{"formula": "MgO (magnesium oxide)", "sg": "Fm-3m, #225", "case": "(100) surface plane", "lab value": "surface energy = 1.2 J/m² ((100) face, fracture energy, fracture experiments)", "xc": "r²SCAN+rVV10", "surface formation energy [J/m^2]": 1.27}